{"compound": "amorphous In-Ga-Zn oxide (In:Ga:Zn = 1:2:1)", "system": "O atom (bonded to 2 Ga and 1 Zn; 2.72 Å from the defect) at interstitial H (charge +1; as a hydroxyl; nearest metals Zn at 2.4 Å, Ga at 2.4 Å, In at 2.6 Å, In at 2.6 Å and In at 2.7 Å)", "method": "HSE06 on r²SCAN geometries", "remark": "such values missed their lab check; a learned potential made the glass", "nuclear quadrupole coupling constant C_Q of ¹⁷O [MHz]": 4.76}
{"compound": "indium zinc oxide (amorphous, 1 In per 3 Zn)", "system": "O atom (bonded to 4 Zn at 1.92 to 2.02 Å), undefected host, quenched structure no. 6", "method": "HSE06 on r²SCAN geometries", "remark": "such values missed their lab check; a learned potential made the glass; the sign means little, as η is near 1", "nuclear quadrupole coupling constant C_Q of ¹⁷O [MHz]": -2.82}
{"compound": "gallium zinc oxide (amorphous, 2 Ga per 1 Zn)", "system": "O atom (bonded to 2 Ga and 1 Zn; 2.49 Å from the defect) at interstitial H (charge -1; as a hydroxyl; nearest metals Ga at 2.3 Å, Zn at 2.5 Å, Ga at 2.7 Å, Zn at 2.8 Å and Ga at 2.9 Å)", "method": "r²SCAN", "remark": "such values missed their lab check; a learned potential made the glass; metals trap two of the electrons", "nuclear quadrupole coupling constant C_Q of ¹⁷O [MHz]": 6.16, "quadrupolar asymmetry": 0.34}
{"compound": "indium zinc oxide (amorphous, 1 In per 1 Zn)", "system": "O atom (bonded to 2 In and 2 Zn; 2.95 Å from the defect) at an O vacancy holding one H (charge +1; as H on metal; the missing O was bonded to 1 In and 2 Zn; nearest metals Zn at 1.7 Å, Zn at 1.9 Å, In at 2.2 Å, Zn at 3.3 Å and Zn at 3.5 Å)", "method": "r²SCAN", "remark": "such values missed their lab check; a learned potential made the glass", "nuclear quadrupole coupling constant C_Q of ¹⁷O [MHz]": -1.44, "quadrupolar asymmetry": 0.88}
{"compound": "indium gallium oxide (amorphous, 3 In per 1 Ga)", "system": "O atom (bonded to 1 In and 2 Ga at 1.81 to 2.13 Å), undefected host, quenched structure no. 8", "method": "r²SCAN", "remark": "such values missed their lab check; a learned potential made the glass", "nuclear quadrupole coupling constant C_Q of ¹⁷O [MHz]": 6.12, "quadrupolar asymmetry": 0.24}
{"compound": "amorphous Ga-Zn oxide (Ga:Zn = 1:1)", "system": "O atom (bonded to 2 Ga and 1 Zn; 2.92 Å from the defect) at an O vacancy (charge 0; the missing O was bonded to 3 Ga; nearest metals Ga at 1.5 Å, Ga at 1.9 Å, Ga at 2.1 Å, Zn at 3.2 Å and Zn at 3.6 Å)", "method": "LAK on r²SCAN geometries", "remark": "such values missed their lab check; a learned potential made the glass; includes a lasting rearrangement of the glass", "nuclear quadrupole coupling constant C_Q of ¹⁷O [MHz]": 4.94}
{"compound": "gallium zinc oxide (amorphous, 5 Ga per 1 Zn)", "system": "O atom (bonded to 2 Ga at 1.75 to 1.79 Å), undefected host, quenched structure no. 4", "method": "HSE06 on r²SCAN geometries", "remark": "such values missed their lab check; a learned potential made the glass; the sign means little, as η is near 1", "nuclear quadrupole coupling constant C_Q of ¹⁷O [MHz]": 4.72}
{"compound": "amorphous In2O3", "system": "O atom (bonded to 3 In; 3.46 Å from the defect) at two interstitial H from a split H2 (charge 0; as one H on metal and a hydroxyl; the metals nearest to either H are In at 1.7 Å, In at 2.7 Å, In at 2.8 Å, In at 2.9 Å and In at 3.2 Å)", "method": "LAK on r²SCAN geometries", "remark": "such values missed their lab check; a learned potential made the glass; includes a lasting rearrangement of the glass", "nuclear quadrupole coupling constant C_Q of ¹⁷O [MHz]": 5.85}
{"compound": "indium gallium oxide (amorphous, 1 In per 2 Ga)", "system": "O atom (bonded to 1 In and 2 Ga; 2.67 Å from the defect) at an O vacancy holding one H (charge -1; as H on metal; the missing O was bonded to 3 Ga; nearest metals Ga at 1.6 Å, Ga at 2.1 Å, Ga at 2.9 Å, In at 3.1 Å and In at 3.4 Å)", "method": "r²SCAN", "remark": "such values missed their lab check; a learned potential made the glass; metals trap two of the electrons, and in HSE06 such forms are almost never as stable as charge +1; includes a lasting rearrangement of the glass", "nuclear quadrupole coupling constant C_Q of ¹⁷O [MHz]": 5.04, "quadrupolar asymmetry": 0.67}
{"compound": "indium zinc oxide (amorphous, 1 In per 5 Zn)", "system": "O atom (bonded to 2 In and 2 Zn at 1.99 to 2.19 Å), undefected host, quenched structure no. 5", "method": "HSE06 on r²SCAN geometries", "remark": "such values missed their lab check; a learned potential made the glass", "nuclear quadrupole coupling constant C_Q of ¹⁷O [MHz]": 2.38}
{"compound": "indium gallium oxide (amorphous, 1 In per 1 Ga)", "system": "O atom (bonded to 2 In and 1 Ga; to 2 In and 2 Ga without the defect; 2.76 Å from the defect) at an O vacancy (charge 0; the missing O was bonded to 3 In and 1 Ga; nearest metals In at 1.6 Å, In at 2.0 Å, Ga at 2.4 Å, In at 2.4 Å and In at 3.7 Å)", "method": "LAK on r²SCAN geometries", "remark": "such values missed their lab check; a learned potential made the glass", "nuclear quadrupole coupling constant C_Q of ¹⁷O [MHz]": 5.14}
{"compound": "indium gallium oxide (amorphous, 1 In per 5 Ga)", "system": "O atom (bonded to 3 Ga at 1.86 to 2.09 Å), undefected host, quenched structure no. 4", "method": "r²SCAN", "remark": "such values missed their lab check; a learned potential made the glass", "nuclear quadrupole coupling constant C_Q of ¹⁷O [MHz]": 7.03, "quadrupolar asymmetry": 0.18}
{"compound": "amorphous oxide with a metal composition of In:Ga:Zn = 1:3:6", "system": "O atom (bonded to 1 Ga and 3 Zn; 2.93 Å from the defect) at interstitial H (charge +1; as a hydroxyl; nearest metals Zn at 2.3 Å, Zn at 2.4 Å, Zn at 2.5 Å, Ga at 2.8 Å and Zn at 2.8 Å)", "method": "r²SCAN", "remark": "such values missed their lab check; a learned potential made the glass", "nuclear quadrupole coupling constant C_Q of ¹⁷O [MHz]": -3.82, "quadrupolar asymmetry": 0.68}
{"compound": "amorphous oxide with a metal composition of In:Ga:Zn = 3:1:1", "system": "O atom (bonded to 3 In; 3.07 Å from the defect) at an O vacancy holding one H (charge -1; as H on metal; the missing O was bonded to 2 In and 1 Ga; nearest metals In at 2.0 Å, Ga at 2.2 Å, In at 2.3 Å, In at 3.4 Å and Ga at 3.6 Å)", "method": "HSE06 on r²SCAN geometries", "remark": "such values missed their lab check; a learned potential made the glass; metals trap two of the electrons, and in HSE06 such forms are almost never as stable as charge +1", "nuclear quadrupole coupling constant C_Q of ¹⁷O [MHz]": 4.68}
{"compound": "amorphous oxide with a metal composition of In:Ga:Zn = 4:1:1", "system": "O atom (bonded to 4 In and 1 Zn; 3.24 Å from the defect) at an O vacancy holding one H (charge -1; as H on metal; the missing O was bonded to 4 In; nearest metals In at 1.9 Å, In at 1.9 Å, In at 2.2 Å, In at 2.7 Å and In at 3.9 Å)", "method": "HSE06 on r²SCAN geometries", "remark": "such values missed their lab check; a learned potential made the glass; it may ionize in a larger cell; metals trap two of the electrons, and in HSE06 such forms are almost never as stable as charge +1", "nuclear quadrupole coupling constant C_Q of ¹⁷O [MHz]": 1.40}
{"compound": "amorphous oxide with a metal composition of In:Ga:Zn = 2:1:3", "system": "O atom (bonded to 1 In and 2 Ga; 2.65 Å from the defect) at an O vacancy holding two H (charge +2; as one H on metal and a hydroxyl; the missing O was bonded to 1 Ga and 3 Zn; nearest metals Zn at 1.9 Å, Zn at 2.0 Å, Zn at 2.3 Å, Ga at 3.1 Å and Zn at 3.4 Å)", "method": "HSE06 on r²SCAN geometries", "remark": "such values missed their lab check; a learned potential made the glass", "nuclear quadrupole coupling constant C_Q of ¹⁷O [MHz]": 5.46}
{"compound": "indium zinc oxide (amorphous, 2 In per 1 Zn)", "system": "O atom (bonded to 2 In and 2 Zn; 2.91 Å from the defect) at interstitial H (charge -1; as a hydroxyl; nearest metals Zn at 2.4 Å, Zn at 2.5 Å, Zn at 2.5 Å, Zn at 2.6 Å and In at 3.0 Å)", "method": "LAK on r²SCAN geometries", "remark": "such values missed their lab check; a learned potential made the glass; it may ionize in a larger cell; metals trap two of the electrons, and in HSE06 such forms are almost never as stable as charge +1", "nuclear quadrupole coupling constant C_Q of ¹⁷O [MHz]": -2.33}
{"compound": "gallium zinc oxide (amorphous, 1 Ga per 2 Zn)", "system": "O atom (bonded to 2 Ga and 1 Zn; to 2 Ga and 2 Zn without the defect; 2.12 Å from the defect) at interstitial H (charge -1; as a hydroxyl; nearest metals Ga at 2.5 Å, Zn at 2.6 Å, Ga at 2.7 Å, Zn at 2.7 Å and Zn at 2.7 Å)", "method": "r²SCAN", "remark": "such values missed their lab check; a learned potential made the glass; metals trap two of the electrons, and in HSE06 such forms are almost never as stable as charge +1", "nuclear quadrupole coupling constant C_Q of ¹⁷O [MHz]": 4.20, "quadrupolar asymmetry": 0.81}
{"compound": "amorphous oxide with a metal composition of In:Ga:Zn = 1:1:2", "system": "O atom (bonded to 1 In, 2 Ga and 1 Zn; 3.14 Å from the defect) at interstitial H (charge -1; as H on metal; nearest metals Zn at 1.7 Å, Ga at 1.7 Å, Zn at 2.6 Å, Ga at 3.2 Å and In at 3.3 Å)", "method": "LAK on r²SCAN geometries", "remark": "such values missed their lab check; a learned potential made the glass; usually not the lowest form at this charge; includes a lasting rearrangement of the glass", "nuclear quadrupole coupling constant C_Q of ¹⁷O [MHz]": 2.58}
{"compound": "amorphous oxide with a metal composition of In:Ga:Zn = 1:1:4", "system": "O atom (bonded to 1 Ga and 3 Zn; 2.72 Å from the defect) at an O vacancy with one H 3.8 Å away (charge -1; as H on metal; the missing O was bonded to 1 In, 1 Ga and 2 Zn; the metals nearest to the vacant site are Zn at 1.6 Å, In at 1.6 Å, Zn at 2.1 Å, Zn at 2.4 Å and Ga at 2.9 Å)", "method": "LAK on r²SCAN geometries", "remark": "such values missed their lab check; a learned potential made the glass; it may ionize in a larger cell; metals trap two of the electrons, and in HSE06 such forms are almost never as stable as charge +1", "nuclear quadrupole coupling constant C_Q of ¹⁷O [MHz]": -2.55}
{"compound": "indium zinc oxide (amorphous, 1 In per 2 Zn)", "system": "O atom (bonded to 1 In and 3 Zn; 3.75 Å from the defect) at an O vacancy (charge +2; the missing O was bonded to 1 In and 3 Zn; nearest metals Zn at 2.5 Å, In at 2.8 Å, Zn at 2.9 Å, Zn at 3.0 Å and Zn at 3.1 Å)", "method": "r²SCAN", "remark": "such values missed their lab check; a learned potential made the glass", "nuclear quadrupole coupling constant C_Q of ¹⁷O [MHz]": -1.99, "quadrupolar asymmetry": 0.33}
{"compound": "amorphous oxide with a metal composition of In:Ga:Zn = 5:1:6", "system": "O atom (bonded to 2 In and 2 Zn; 2.65 Å from the defect) at an O vacancy with one H 2.7 Å away (charge -1; as H on metal; the missing O was bonded to 1 In and 3 Zn; the metals nearest to the vacant site are Zn at 1.6 Å, Zn at 1.8 Å, In at 2.0 Å, Zn at 2.2 Å and Zn at 3.1 Å)", "method": "r²SCAN", "remark": "such values missed their lab check; a learned potential made the glass; it may ionize in a larger cell; metals trap two of the electrons, and in HSE06 such forms are almost never as stable as charge +1", "nuclear quadrupole coupling constant C_Q of ¹⁷O [MHz]": 1.99, "quadrupolar asymmetry": 0.26}
{"compound": "amorphous In-Ga-Zn oxide (In:Ga:Zn = 1:4:1)", "system": "O atom (bonded to 1 In, 2 Ga and 1 Zn at 1.88 to 2.40 Å), defect-free, quenched sample 5", "method": "r²SCAN", "remark": "such values missed their lab check; a learned potential made the glass", "nuclear quadrupole coupling constant C_Q of ¹⁷O [MHz]": -4.16, "quadrupolar asymmetry": 0.46}
{"compound": "low-density a-InGaZnO4 model with ρ = 5.24 g·cm⁻³", "system": "O atom (bonded to 1 In, 2 Ga and 1 Zn; 3.77 Å from the defect) at interstitial H (charge -1; as a hydroxyl; nearest metals Zn at 2.6 Å, In at 2.7 Å, Ga at 3.4 Å, Ga at 3.5 Å and Zn at 3.6 Å)", "method": "LAK on r²SCAN geometries", "remark": "such values missed their lab check; a learned potential made the glass; metals trap two of the electrons, and in HSE06 such forms are almost never as stable as charge +1; includes a lasting rearrangement of the glass", "nuclear quadrupole coupling constant C_Q of ¹⁷O [MHz]": -3.26}
{"compound": "amorphous oxide with a metal composition of In:Ga:Zn = 3:2:1", "system": "O atom (bonded to 2 In and 1 Ga; 2.63 Å from the defect) at an O vacancy (charge +2; the missing O was bonded to 4 In; nearest metals In at 2.3 Å, In at 2.4 Å, In at 2.6 Å, In at 2.7 Å and Ga at 3.3 Å)", "method": "r²SCAN", "remark": "such values missed their lab check; a learned potential made the glass; the structure isn't a minimum in HSE06", "nuclear quadrupole coupling constant C_Q of ¹⁷O [MHz]": 5.45, "quadrupolar asymmetry": 0.54}
{"compound": "indium zinc oxide (amorphous, 5 In per 1 Zn)", "system": "O atom (bonded to 4 In; 3.84 Å from the defect) at an O vacancy holding two H (charge 0; as two H on metals; the missing O was bonded to 3 In; nearest metals In at 2.0 Å, In at 2.3 Å, In at 2.5 Å, Zn at 2.9 Å and In at 3.4 Å)", "method": "r²SCAN", "remark": "such values missed their lab check; a learned potential made the glass", "nuclear quadrupole coupling constant C_Q of ¹⁷O [MHz]": 2.42, "quadrupolar asymmetry": 0.55}
{"compound": "amorphous oxide with a metal composition of In:Ga:Zn = 2:3:1", "system": "O atom (bonded to 2 In and 2 Ga; 3.38 Å from the defect) at an O vacancy holding one H (charge -1; as H on metal; the missing O was bonded to 1 In, 1 Ga and 2 Zn; nearest metals Zn at 1.8 Å, Zn at 1.9 Å, Ga at 2.1 Å, In at 2.4 Å and In at 3.4 Å)", "method": "HSE06 on r²SCAN geometries", "remark": "such values missed their lab check; a learned potential made the glass; metals trap two of the electrons, and in HSE06 such forms are almost never as stable as charge +1; the sign means little, as η is near 1", "nuclear quadrupole coupling constant C_Q of ¹⁷O [MHz]": 2.31}
{"compound": "amorphous In-Ga-Zn oxide (In:Ga:Zn = 3:1:2)", "system": "O atom (bonded to 3 In and 2 Zn; 4.00 Å from the defect) at an O vacancy holding one H (charge -1; as H on metal; the missing O was bonded to 1 In and 2 Zn; nearest metals Zn at 1.8 Å, In at 1.9 Å, Zn at 1.9 Å, In at 3.1 Å and Ga at 3.5 Å)", "method": "HSE06 on r²SCAN geometries", "remark": "such values missed their lab check; a learned potential made the glass; it may ionize in a larger cell; metals trap two of the electrons, and in HSE06 such forms are almost never as stable as charge +1; the sign means little, as η is near 1", "nuclear quadrupole coupling constant C_Q of ¹⁷O [MHz]": 1.88}
{"compound": "gallium zinc oxide (amorphous, 1 Ga per 5 Zn)", "system": "O atom (bonded to 2 Ga and 1 Zn; 2.72 Å from the defect) at an O vacancy holding two H (charge 0; as two H on metals; the missing O was bonded to 2 Ga and 1 Zn; nearest metals Ga at 1.8 Å, Zn at 2.0 Å, Ga at 2.8 Å, Zn at 3.2 Å and Zn at 3.3 Å)", "method": "LAK on r²SCAN geometries", "remark": "such values missed their lab check; a learned potential made the glass; includes a lasting rearrangement of the glass; the sign means little, as η is near 1", "nuclear quadrupole coupling constant C_Q of ¹⁷O [MHz]": -4.62}
{"compound": "amorphous oxide with a metal composition of In:Ga:Zn = 1:3:2", "system": "O atom (bonded to 1 Ga and 3 Zn; to 1 In, 1 Ga and 2 Zn without the defect; 3.68 Å from the defect) at interstitial H (charge -1; as a hydroxyl; nearest metals Zn at 2.7 Å, Ga at 2.7 Å, Ga at 2.9 Å, In at 2.9 Å and Ga at 3.2 Å)", "method": "r²SCAN", "remark": "such values missed their lab check; a learned potential made the glass; metals trap two of the electrons, and in HSE06 such forms are almost never as stable as charge +1", "nuclear quadrupole coupling constant C_Q of ¹⁷O [MHz]": -4.21, "quadrupolar asymmetry": 0.14}
{"compound": "indium gallium oxide (amorphous, 2 In per 1 Ga)", "system": "O atom (neighbours Ga at 2.00 Å (which has 4 O), Ga at 2.01 Å (6 O), In at 2.18 Å (5 O), In at 2.22 Å (5 O); 2.34 Å from the defect) at interstitial H (charge -1; as H on metal; nearest metals Ga at 1.8 Å, In at 1.9 Å, Ga at 2.5 Å, Ga at 2.9 Å and Ga at 3.1 Å)", "method": "HSE06 on r²SCAN geometries", "remark": "such values missed their lab check; a learned potential made the glass; usually not the lowest form at this charge", "nuclear quadrupole coupling constant C_Q of ¹⁷O [MHz]": 1.96, "quadrupolar asymmetry": 0.58}
{"compound": "amorphous oxide with a metal composition of In:Ga:Zn = 2:1:2", "system": "O atom (bonded to 2 Ga and 2 Zn; 3.24 Å from the defect) at an O vacancy holding two H (charge +2; as one H on metal and a hydroxyl; the missing O was bonded to 3 In and 1 Zn; nearest metals Zn at 1.9 Å, In at 2.1 Å, In at 2.2 Å, Ga at 3.7 Å and In at 3.8 Å)", "method": "HSE06 on r²SCAN geometries", "remark": "such values missed their lab check; a learned potential made the glass", "nuclear quadrupole coupling constant C_Q of ¹⁷O [MHz]": 4.25}